Calculated properties

crystal  symmetry  method  θD from elastic constants [K]
Cu2SiS3  Imm2, No. 44  HSE06  387.7
Ag2GeTe3  Cmc21, No. 36  PBEsol  165.1